At the MACE-MPA-0 (machine-learned potential) level, tetragonal Sc₃InN₄ [I4/mmm] shows a volume of 11.8 Å³ per atom.
At the MACE-MPA-0+D3(BJ) (machine-learned potential) level, monoclinic HfSSe [Pm] (biaxial ε∥ = -1%, (001) plane) shows a volume of 22.3 Å³ per atom.
According to GGA-PBEsol, VZrC2 [R-3m] has a density of states within about 0.2 eV of the Fermi level of 0.454 states/eV per atom and a mean Fermi velocity of 3.952 10⁵ m/s.
At the HSE06@PBE level, rhombohedral Li₂GeMoO₆ [R3̄] (shear strain of +4.5% between the [112̄0] and [11̄00] directions) shows a computed smallest direct gap of 4.289 eV.
According to GFN1-xTB (tight binding), orthorhombic TaW₆ [Fmmm] has a lowest optical phonon at the zone centre (negative if imaginary) of 46.21 cm⁻¹.
At the PET-OMAD-S+D3(BJ) (machine-learned potential) level, orthorhombic TaMo₂ReS₈ [Pmm2] (biaxial ε∥ = -1%, (010) plane) shows an energy relative to the unstrained cell of 3.192 meV/atom and a mean in-plane stress, positive in tension of -3.095 GPa.
According to optB88-vdW, orthorhombic AgAuS [Cmcm] (remark: doubtful: it relaxed to a cell whose proportions differ from the given one's by over 8%) has a transverse speed of sound in a polycrystal of 1.051 km/s and an elastic Debye temperature of 131.0 K.
At the revPBE+U level, tetragonal KGdIr₂Se₆ [P4/mmm] shows a density of states within about 0.2 eV of the Fermi level of 0.768 states/eV per atom and a spin polarisation near the Fermi level of -2.11 %.
At the GGA-PBE level, monoclinic MgPbGe₂N₄ [Cm] (at 5 gigapascals) shows a longest distance from Pb to its first shell of neighbours of 2.388 Å and a change in volume of -5.045 %.
According to GGA-PBEsol, fluorite-type CoSi2 [Fm-3m] (-1% biaxial strain in the (001) plane) has a density of states within about 0.2 eV of the Fermi level of 0.338 states/eV per atom, a mean Fermi velocity of 7.534 10⁵ m/s, an energy relative to the unstrained cell of 1.824 meV/atom and a mean in-plane stress, positive in tension of -2.288 GPa.
At the revPBE+D3(BJ) level, rhombohedral Al₂AsSb [R3m] shows an energy of formation of -0.17 eV per atom.
According to PBE+U, triclinic Ni₃As₄O₁₄ [P1̄] has a largest spin moment on one atom of 1.760 μB.
According to GGA-PBEsol, monoclinic Mg₂LaTaO₆ [C2/m] has an energy of formation of -2.92 eV per atom.
According to GLLB-SC, a sheet of BiSb3S6 has a mean electron mass of 0.24 electron masses.
According to GGA-PBEsol, orthorhombic Ti₂NbVO₈ [Pmmm] has a longest distance from O to its first shell of neighbours of 1.997 Å.
At the GGA-PBEsol level, orthorhombic GeTeS₄ [Cmmm] shows a density of 4.090 g/cm³, a mean distance to the nearest neighbour of 2.454 Å, a lattice constant a of 8.483 Å, a lattice constant b of 8.639 Å, a lattice constant c of 3.639 Å and a mean distance from the S site to its first shell of neighbours of 2.612 Å.